First-principles data

Si(100)-(2×1), with one NH2 and one H on each dimer, and every NH2 on the same side of the row, band of the symmetric N-H stretch of NH2 bonded to Hf and Si (one mode per cell) at the reacting site after the step N-H* + Hf(NEtMe)4 → N-Hf(NEtMe)3* + HNEtMe, 1.2 nm² cell by rev-vdW-DF2 (remark: the product may have lower forms) -> mean length of the stretching bonds 1.031 Å
amorphous InGaZnO4, O atom (bonded to 1 In, 1 Ga and 1 Zn; 2.80 Å from the defect) at an O vacancy with one H 3.5 Å away (charge -1; as H on metal; the missing O was bonded to 3 In and 1 Zn; the metals nearest to the vacant site are Zn at 1.5 Å, Zn at 1.7 Å, Zn at 1.8 Å, Zn at 2.4 Å and Zn at 3.2 Å) by DFT-r2SCAN (remark: such values missed their lab check; a learned potential made the glass; metals trap two of the electrons, and in HSE06 such forms are almost never as stable as charge +1; includes a lasting rearrangement of the glass) -> quadrupole coupling C_Q of ¹⁷O 4.24 MHz, field-gradient asymmetry η 0.52
the aqueous cleavage of the Si-N bond of SiF3-NHSiH3 (a cluster model of silicon nitride) by OH⁻, no further explicit waters, etchant at 1 mol/L, associative path by ωB97M-V/SMD//B3LYP-D4 (remark: this method missed its lab check; with so few waters the separated reactants lie too high, so the etchant seems too reactive) -> Gibbs energy of the reactant complex relative to the separated reactants (25 °C) -44.6 kJ/mol, Gibbs energy of the first transition state relative to the separated reactants (Si-O forms and H transfer, 25 °C) 7.8 kJ/mol, Gibbs energy of the intermediate relative to the separated reactants (adduct, 25 °C) -130.9 kJ/mol, Gibbs energy of the second transition state relative to the separated reactants (Si-N breaks and H transfer, 25 °C) -13.2 kJ/mol, Gibbs energy of the product complex relative to the separated reactants (25 °C) -103.7 kJ/mol
Sc-Al compound ScAl (space group Pm-3m, cubic), vacancy-mediated migration of molybdenum, on the Al sublattice, in a pair with one Al vacancy by optB86b-vdW on r2SCAN geometries (remark: not checked against measurements) -> solute-vacancy binding energy (positive if they attract) -0.15 eV
non-polar orthorhombic (Pbcn) HfO2 with La on 6.25% of the cation sites, compensating vacancies on 1.56% of the O sites and uncompensated vacancies on 1.56% of the O sites, stress-free, one quasi-random Hf30La2O62 cell by DFT-PBEsol (remark: not checked against measurements) -> energy relative to the polar Pca21 phase 73.8 meV per formula unit
hydroxylated α-cristobalite SiO2(101) (single silanols, 4.9 OH/nm²), reaction O-Si(SiCl3)Cl2* + tBuOH → O-Si(SiCl3)Cl(OtBu)* + HCl (co-reactant's ligand exchange; following O-H* + Si2Cl6 → O-Si(SiCl3)Cl2* + HCl; the grafted Si is bonded to one O of the surface; SiCl3 = trichlorosilyl), slab area 1.63 nm² per cell by r2SCAN+rVV10 -> computed gap of the thin slab with its surface states (before the step) 6.02 eV, computed gap of the thin slab with its surface states (after the step, with any gaseous product gone) 5.82 eV
a shorted capacitor of wurtzite Al0.86B0.14N (0001) between Nb-ended NbN(111) electrodes, 8 cation planes thick, ordered alloy with zigzag chains of the rarer cation, rock-salt NbN strained to fit the film, single domain by TASK on r2SCAN+rVV10 geometries (remark: not checked against measurements; an electrode reconstructed; an interface reacted) -> out-of-plane electric field in the film (negative if it opposes the polarization) 2.7 MV/cm
A-lanthanum sesquioxide, iron at the lanthanum position, charge +3, spin 2, about C1 symmetry, nucleus: La with 7 O at 2.31 to 2.71 Å, 6.01 Å from the atom with the most spin by PBEsol on HSE06 geometries (remark: hardly checked against measurements for such a metal; this charge is never the stable one; a lower, rearranged state exists; not a gapped ground state in this method; the isotropic part lacks core polarization) -> isotropic ¹³⁹La hyperfine coupling a -5.16 MHz, axial ¹³⁹La hyperfine coupling b (A∥ = a + 2b) 8.29 MHz